Simulation summary

When a S_Br center in a sheet of Br2 Se1 Sr2 (1/14 substitution) is calculated with PBEsol, the CBM depth below vacuum is 6.22 eV.

When ordered InP₀.₇₅As₀.₂₅ (11-20) (R3m) (8.4 Å thick) is calculated with PBEsol, the CBM depth below vacuum is 4.00 eV.

When Br6 Ge1 Sb1 Tl1 (11-20) (P312) (7.1 Å thick) is calculated with N12, the CBM depth below vacuum is 3.47 eV.

When Ga1 Hg1 Sb1 Te1 (11-20) (R3m) (6.6 Å thick) is calculated with HSE06, the CBM depth below vacuum is 4.35 eV.

We ran PBEsol on O3 Pb1 Rb2 (100) (Pnma) (9.1 Å thick) and found that its CBM depth below vacuum is 3.90 eV.

We ran TASK on Bi1 In1 Te2 (11-20) (R3m) (6.6 Å thick) and found that its CBM depth below vacuum is 3.59 eV.

When Cs2 F6 Rb1 Sc1 (110) (Fm-3m) (6.6 Å thick) is calculated with HISS+SOC, the CBM depth below vacuum is 1.15 eV.

When the (11-20) surface of Cs4HgP2 (R-3m) (12.2 Å film) is calculated with HSE06, the CBM depth below vacuum is 1.45 eV.

We ran r²SCAN+rVV10 on Ac1 Cs1 S2 (11-20) (R-3m) (4.4 Å thick) and found that its CBM depth below vacuum is 1.54 eV.

When K1 Li2 Sb1 Se4 (100) (I-42m) (7.0 Å thick) is calculated with LDA, the CBM depth below vacuum is 4.05 eV.

When Ag4 O5 Te1 (001) (I4/m) (7.8 Å thick) is calculated with PBEsol, the CBM depth below vacuum is 5.46 eV.

We ran HSE06 on the (010) surface of CsKC2 (Pnma) (11.7 Å film) and found that its CBM depth below vacuum is 0.68 eV.

When γ-TaNO (001) (12.8 Å thick) is calculated with PBEsol, the CBM depth below vacuum is 4.47 eV.

We ran v2-sregTM on a 2D slab of ordered Hf₀.₄Zr₀.₆Se₁.₄Te₀.₆ (Cm) (2-layer stack) and found that its CBM depth below vacuum is 5.06 eV.

We ran r²SCAN+SOC on Au1 Ba1 Sc1 Se3 (010) (P2₁/m) (4.1 Å thick) and found that its CBM depth below vacuum is 3.44 eV.

When a 2D slab of Ga3 S2 Se1 (Cm) (1L) is calculated with r²SCAN+D3(BJ) (remark: doubtful), the CBM depth below vacuum is 3.45 eV.

We ran HSE06 on Hg3 Se2 Te1 (010) (Cc) (6.7 Å thick) and found that its CBM depth below vacuum is 4.17 eV.

When a 2D slab of Mo1 Se3 Ta1 Te1 (Cm) (1L) is calculated with r²SCAN+D3(BJ), the CBM depth below vacuum is 5.09 eV.

We ran HSE06 on ordered In₀.₂₅Al₀.₇₅P₀.₅As₀.₅ (010) (Cm) (4.0 Å thick) and found that its CBM depth below vacuum is 3.47 eV.

When a sheet of Bi2In2Sb2Te9 (Cm) (1 layer) is calculated with PBEsol+D3, the CBM depth below vacuum is 4.60 eV.

We ran r2SCAN on the (001) surface of CaCoF4 (I41/a) (10.9 Å film) and found that its CBM depth below vacuum is 3.59 eV.

When Cd1 Cl2 O1 Pb1 (010) (P2₁/c) (6.0 Å thick) is calculated with HSEsol, the CBM depth below vacuum is 3.25 eV.

We ran HSE06 on a 2D slab of platinum(IV) selenide (PtSe₂) (R-3m) (1L) and found that its CBM depth below vacuum is 4.08 eV.

We ran TASK on a 2D slab of Bi1 Sb1 Sc2 Te6 (Cm) (1L) (remark: doubtful) and found that its CBM depth below vacuum is 4.02 eV.